First-principles data

Calculations on Rh substituting for Fe in FeCo2Ga (space group Fm-3m) (1 in 8) with DFT (PBEsol) yield an energy of substitution of 0.75 eV.
With hybrid DFT (HSE06), we obtain for a tantalum dopant on a cadmium site (TaCd) in tetragonal In2CdO4 (space group I41/amd) (substitution level 1/4) (remark: doubtful: it includes the strain energy of another functional's geometry) an energy of substitution of 0.06 eV.
With r2SCAN+SOC, we obtain for a silicon dopant on a bismuth site (SiBi) in cubic BiAg4Sb (space group F-43m) (substitution level 1/4) (remark: doubtful: it includes the strain energy of another functional's geometry) an energy of substitution of 0.52 eV.
With MS-PBEl, we obtain for a cadmium dopant on a zinc site (CdZn) (site 2 of 2) in monoclinic Zn2MgO3 (space group P21/m) (substitution level 1/8) (remark: doubtful: it includes the strain energy of another functional's geometry) an energy of substitution of 1.15 eV.
With rVV10, we obtain for an iodine dopant on a sulfur site (IS) in 1T-TiS2 (substitution level 1/18) an energy of substitution of 0.31 eV.
Calculations on a manganese dopant on a titanium site (MnTi) (next to 4 Pd and 4 Ti) in cubic ZnPdTi2 (space group F-43m) (substitution level 1/16) with DFT (PBEsol) yield an energy of substitution of 0.64 eV.
Calculations on an antimony dopant on a tantalum site (SbTa) in trirutile-type Ta2MgO6 (substitution level 1/8) with SCAN+rVV10 (remark: doubtful: it includes the strain energy of another functional's geometry) yield an energy of substitution of 5.19 eV.
With r2SCAN+rVV10, we obtain for Mg substituting for Zn in ZnTe (space group P6422) (1 in 12) an energy of substitution of -0.99 eV.
With DFT (PBEsol), we obtain for a barium dopant on a lanthanum site (BaLa) in orthorhombic Ga3Ir4ScLa2 (space group C222) (substitution level 1/6) an energy of substitution of 1.24 eV.
With r2SCAN+rVV10, we obtain for a copper dopant on a germanium site (CuGe) in rhombohedral GeSb2Te4 (space group R3m) (substitution level 1/4) an energy of substitution of 0.43 eV.
With r2SCAN+rVV10, we obtain for Ti substituting for Sc (next to 5 Cl and 1 Co) in Sc7CoCl12 (space group R-3) (1 in 14) (remark: doubtful: it includes the strain energy of another functional's geometry) an energy of substitution of 1.19 eV.
Calculations on a zinc dopant on a silver site (ZnAg) (next to 6 Ag and 6 Al) in rhombohedral Al5Ag2Ni (space group R3m) (substitution level 1/8) with WC (remark: doubtful: it includes the strain energy of another functional's geometry) yield an energy of substitution of 0.09 eV.
Calculations on W substituting for Cu in CuAlTe2 (space group I-42d) (1 in 8) with DFT (r2SCAN) yield an energy of substitution of 5.05 eV.
Calculations on Fe substituting for Ga (site 5 of 5) in ScGa5Al2N8 (space group Cm) (1 in 10) with SevenNet-0 (machine-learned potential) yield an energy of substitution of 2.31 eV.
With DFT (PBEsol), we obtain for an oxygen dopant on a nitrogen site (ON) (site 3 of 8) in monoclinic ordered In0.125Ga0.5Al0.375N (space group Pm) (substitution level 1/16) an energy of substitution of -0.91 eV.
With hybrid DFT (HSE06), we obtain for a germanium dopant on a gallium site (GeGa) (site 2 of 2) in rhombohedral Al3Ga2BN6 (space group R3) (substitution level 1/8) (remark: doubtful: it includes the strain energy of another functional's geometry) an energy of substitution of 3.57 eV.
With DFT (r2SCAN), we obtain for O substituting for P in In4NPAs2 (space group Pm) (1 in 4) an energy of substitution of -1.70 eV.
With HSE06+D3(BJ), we obtain for a zinc dopant on a sulfur site (ZnS) (site 2 of 3) in monoclinic ZrS3 (space group P21/m) (substitution level 1/36) (remark: doubtful: it includes the strain energy of another functional's geometry) an energy of substitution of 1.54 eV.
With PET-MAD-S 1.6 (machine-learned potential), we obtain for a gallium dopant on a cadmium site (GaCd) in monoclinic CdAg2SiSe3Te (space group Cm) (substitution level 1/4) an energy of substitution of 0.81 eV.
With WC, we obtain for a lanthanum dopant on a molybdenum site (LaMo) (site 2 of 2) in beta′-MoO3 (substitution level 1/8) (remark: doubtful: it includes the strain energy of another functional's geometry) an energy of substitution of 2.98 eV.
With DFT (r2SCAN), we obtain for a phosphorus dopant on a carbon site (PC) in trigonal Ti4Mg2CN (space group P-3m1) (substitution level 1/4) an energy of substitution of 0.82 eV.
With PET-OMat-S (machine-learned potential), we obtain for Ga substituting for Ge in CdGeO3 perovskite (space group Pnma) (1 in 8) an energy of substitution of 0.17 eV.
With r2SCAN+SOC, we obtain for a tantalum dopant on a hafnium site (TaHf) (site 1 of 2) in monoclinic InHf2Te4 (space group P2/m) (substitution level 1/8) (remark: doubtful: it includes the strain energy of another functional's geometry) an energy of substitution of 1.97 eV.
Calculations on Lu substituting for Ba in rhombohedral BaBiO3 (space group R-3) (1 in 6) with DFT (PBEsol) yield an energy of substitution of -1.28 eV.
With MACE-MPA-0 (machine-learned potential), we obtain for Ta substituting for Nb (site 1 of 5) in Nb14ZnSn (space group P4/mmm) (1 in 28) an energy of substitution of 0.06 eV.
Calculations on a tin dopant on a lead site (SnPb) (4-fold site) in hexagonal Pb7F12Br2 (space group P-6) (substitution level 1/14) with r2SCAN+rVV10 yield an energy of substitution of 0.52 eV.
With rSCAN, we obtain for Ra substituting for K in KBe2BO3F2 (space group R32) (1 in 4) (remark: doubtful: it includes the strain energy of another functional's geometry) an energy of substitution of 1.17 eV.
Calculations on a zinc dopant on a cadmium site (ZnCd) (site 2 of 3) in monoclinic HgCd5O6 (space group C2/m) (substitution level 1/15) with DFT (r2SCAN) yield an energy of substitution of -0.11 eV.
Calculations on a nitrogen dopant on a tellurium site (NTe) in tetragonal Nb5Te4 (space group I4/m) (substitution level 1/12) with PET-OMAD-S (machine-learned potential) yield an energy of substitution of -0.02 eV.
Calculations on a copper dopant on a silver site (CuAg) (site 2 of 3) in hexagonal Ag5Pt (space group P-6m2) (substitution level 1/20) with r2SCAN+SOC (remark: doubtful: it includes the strain energy of another functional's geometry) yield an energy of substitution of 0.35 eV.
Calculations on a niobium dopant on a bismuth site (NbBi) (site 1 of 2) in beta-TaBiO4 (substitution level 1/4) with hybrid DFT (HSE06) yield an energy of substitution of -1.64 eV.
Calculations on a gallium dopant on a germanium site (GaGe) (next to 2 Ni and 1 Pt) in monoclinic NiPtZr2Ge4 (space group Pm) (substitution level 1/16) with DFT (LDA) (remark: doubtful: it includes the strain energy of another functional's geometry) yield an energy of substitution of -0.13 eV.